Calculated properties

- amorphous InGaZnO4, Zn atom (bonded to 5 O; 3.78 Å from the defect) at an O vacancy holding two H (charge 0; as two H on metals; the missing O was bonded to 2 In and 1 Ga; nearest metals In at 2.0 Å, Ga at 2.0 Å, In at 2.9 Å, Ga at 3.6 Å and Ga at 3.9 Å): r2SCAN (remark: not checked against measurements; a learned potential made the glass; includes a lasting rearrangement of the glass; with the core hole its sign may differ) Zn 1s XPS binding energy shift (initial-state approximation) referenced to the mean of all Zn sites in the defect-free film -0.11 eV, ΔE<sub>B</sub>(Zn 1s, initial state) with respect to the same site in the defect-free cell 0.20 eV
- sapphire (alumina), Se dopant on an O site (Se<sub>O</sub>), spin state with total moment 0 μB for defect charge +6 and 1 μB for defect charge +5: HSE06 (remark: it has rearranged away from the named sites; an unsure charge correction; such energies were too low in their lab check) vertical transition energy for radiative electron capture, initial charge state +6 5.50 eV, vertical hole photoionization energy of the defect in charge state +6 2.61 eV